Calculated properties

* orthorhombic AuRhSr3Ba [Pmm2, #25]: DFT (PBEsol) energy of formation -0.31 eV/atom
* orthorhombic NiCoGe2 [Pmn21, #31], (010) surface, film 10.6 angstroms in thickness: r2SCAN meta-GGA density of states within about 0.2 eV of the Fermi level 0.729 states/eV per atom
* monoclinic VSr2N3 [C2/c, #15], substitutional titanium on the vanadium site, on 1 of 4 sublattice sites: HSE06 hybrid DFT calculated widest gap near the Fermi level 2.017 eV, calculated gap between filled and empty levels 0.000 eV, net spin moment of the cell 1 μB, largest spin moment on one atom 0.187 μB
* tetragonal V3B2 [P4/mbm, #127], (100) surface, film 8.5 angstroms in thickness: DFT-LDA (remark: doubtful: it includes the strain energy of another functional's geometry) surface energy 4.49 J/m2
* rhombohedral TaLa2LiO6 [R-3, #148], (11-20) surface, film 11.3 angstroms in thickness: HISS+SOC (remark: doubtful: the cells may differ in a second way, such as a distortion that only some of them made, so their differences needn't come from the stated change) calculated smallest direct gap 6.072 eV
* rhombohedral Al3Ga3B2P8 [R3m, #160]: r2SCAN meta-GGA energy of formation -0.41 eV/atom
* monoclinic Co4Rh2Ir [C2/m, #12], (100) surface, film 8.5 angstroms in thickness: r2SCAN meta-GGA (remark: doubtful: it includes the strain energy of another functional's geometry) surface energy 2.26 J/m2
* hexagonal AuSrP [P-6m2, #187]: r2SCAN meta-GGA density of states within about 0.4 eV of the Fermi level 0.217 states/eV per atom
* trigonal PdIrCs2O6 [P-3m1, #164]: DFT-LDA (remark: not the ground state; doubtful: the moment doesn't fit the electron count, so bands are partly filled on this k-mesh) largest spin moment on one atom 1.278 μB
* orthorhombic AuBa2As [Immm, #71]: DFT (PBEsol) bulk modulus 41 GPa
* cubic VCsCl6 [F-43m, #216], (110) surface, film 7.1 angstroms in thickness: HISS calculated smallest direct gap 2.695 eV
* AgAuCuSn [P21/m], (100) surface, 10.2 Å film: DFT (PBEsol) work function 4.45 eV